First-principles data

Task: estimate the transition-state theory on optB88-vdW//r²SCAN+rVV10 result for the reaction Hf(MeCp)2Me(OMe) → Hf(MeCp)2(OMe)* + Me* (Hf(MeCp)2Me(OMe) = methoxo(methyl)bis(methylcyclopentadienyl)hafnium) at a full inhibitor layer of ethanol (bound by EtOH → C2H5O* + ½ H2; 4.7 per nm²) on pristine Cu(111) (at a gas pressure of 10 Pa, in a 1.48 nm² simulation cell) (remark: not checked against measurements; a product has no bond to the surface, and might desorb; no saddle was found; the inhibitors move aside, over an unknown barrier; the product can fall back, so it assumes a further step that takes 1 s; the products lie above the transition state; with estimated vibrations).
Answer: log10 of the net turnover frequency in s⁻¹ at 150 °C, neglecting competing reactions -23.6, log10 of the net turnover frequency in s⁻¹ at 250 °C, neglecting competing reactions -22.0 and log10 of the net turnover frequency in s⁻¹ at 350 °C, neglecting competing reactions -20.9

Q: What does RPBE//rev-vdW-DF2 give for CH3NCH2(ads) on nitrogen-terminated ε-TaN(10-11) (remark: the same calculation in rev-vdW-DF2 missed its lab check on binding energies)?
A: The ΔG_ads (harmonic approximation, 200 °C, 10 Pa) is -0.81 eV, the ΔG_ads (harmonic approximation, 300 °C, 10 Pa) is -0.54 eV and the ΔG_ads (harmonic approximation, 400 °C, 10 Pa) is -0.27 eV.

Q: What does GGA-PBEsol give for the band of the bend of OH bonded to Al (mixed with the Al-O stretch of OH bonded to Al; the higher in wavenumber of 2 such; 2 modes per cell) on amorphous Al2O3 with 7.2 OH per nm² (1.1 nm² cell) (remark: not checked against measurements; one small patch, and a learned potential made the glass)?
A: The out-of-plane IR intensity per cell is 4.1 km/mol.

Task: estimate the RPBE ΔSCF on r²SCAN+rVV10 geometries result for a surface Mo atom (bonded to 2 O and 10 Mo, and to N of the adsorbate; 1.0 Å below the adsorbate-free surface's top heavy atom) beside reacted HfCp(NMe2)3 (split into C9H17HfN2 (on Mo and O) and C2H6N (on Mo)) on O(2×1)/Mo(110) with threefold-hollow adsorption at θ_O = 0.5 (adsorbate coverage of 0.89 per nm²) (remark: its lab check passed, but had no case like this; other products may be lower).
Answer: binding energy Eb of the molybdenum 3d5/2 level with respect to the Fermi energy after calibration to one experimental line 228.36 eV and ΔBE(Mo 3d5/2) vs. the substrate peak 0.47 eV

Task: estimate the PBEsol on r²SCAN+rVV10 geometries result for substitutional Hf on the Al site at the 180° domain wall lying in the (21-30) plane of wurtzite AlN (IDB* wall with one kink per 2.5 unit cells, moving by kink propagation, q = +1, wall area per defect 123 Å²) (remark: not checked against measurements).
Answer: DW migration barrier, defect-free, same wall area 1.397 eV

Task: estimate the ωB97X-D3(BJ) result for gaseous HfH2Cl2⁻ (doublet, anion of: dichlorodihydridohafnium).
Answer: Hirshfeld charge q(Hf) 0.20 e, Hirshfeld charge per H atom -0.25 e, Hirshfeld charge per Cl atom -0.35 e, Hirshfeld spin density on Hf 0.89, Hirshfeld ρs per H atom 0.02 and Hirshfeld ρs per Cl atom 0.03

Q: What does ωB97M-V without VV10//ωB97X-D3(BJ) give for gaseous AlMeI2 (name: diiodo(methyl)aluminium) (remark: not checked against measurements)?
A: The mean static electronic polarizability volume α′ is 16.2 Å3.

Task: estimate the r²SCAN+rVV10 result for the reaction C11H19O2* + H* → Hthd at a full inhibitor layer of 2,2,6,6-tetramethyl-3,5-heptanedione (enol) (bound by Hthd + OH* → C11H19O2* + H2O; 1.7 per nm²) on a-HfO2 slab with 6.7 surface OH per nm² (cell footprint 1.19 nm²) (remark: this method missed its lab check on layers' densities and losses; one patch of a glass that a learned potential made).
Answer: kinetic barrier 1.27 eV, reaction energy before product desorption 1.04 eV, energy change of reaction, with the gaseous product released from the surface 2.06 eV and reaction energy for desorption of the gaseous product 1.02 eV

Q: What does B2GP-PLYP-D3(BJ)//ωB97X-D3(BJ) give for dissociative ionization of gas-phase TiClI by electron impact to give TiI⁺ + Cl + 2e⁻ (remark: not checked against measurements)?
A: The thermochemical onset at 0 K is 11.80 eV.

Task: estimate the scalar-relativistic r²SCAN result for an isolated pair of neutral Li and Ar atoms (lowest electronic state found, relative to the separate atoms) (remark: not checked against measurements).
Answer: pair potential V(r) at r = 1.2 Å 12.06 eV, pair potential V(r) at r = 1.3 Å 8.088 eV, pair potential V(r) at r = 1.4 Å 5.398 eV, pair potential V(r) at r = 1.5 Å 3.596 eV, pair potential V(r) at r = 1.6 Å 2.400 eV and pair potential V(r) at r = 1.8 Å 1.093 eV

Q: What does RPBE//r²SCAN+rVV10 give for the etch step *TiI2 + *I → TiI3(g) (the Ti is an adatom, and takes I from the terrace) on Ti(0001) with 0.8 I/nm² on the terrace (simulation cell with a 1.19 nm² cross-section parallel to the surface) (remark: not checked against measurements; a higher saddle may lie on the way; its electronic state is in doubt; r2SCAN+rVV10's magnetism here may be an artefact)?
A: The forward activation energy is 0.13 eV.

Q: What does ωB97M-V//ωB97X-D3(BJ) give for the gas-phase dissociative electron attachment e⁻ + IrCp(CO)(N2) → IrCp(N2)⁻ + CO (remark: not checked against measurements)?
A: The thermochemical onset at 0 K is 1.53 eV.